DFT results

Within DFT-PBEsol, a Vac_{Mo}× center (site 2 of 2) in δ-MoN (P6₃mc) (cell size N_atoms = 32) is found to have an average outward relaxation of the first-neighbor shell around the defect of 0.000 Å and a largest host-atom relaxation distance of 0.124 Å.
A neutral Ru-on-Si antisite in FeSi-type RuSi (P213) (32-atom cell) was studied in DFT-PBE, where its average outward relaxation of the first-neighbor shell around the defect equals -0.006 Å and its largest host-atom relaxation distance equals 0.281 Å.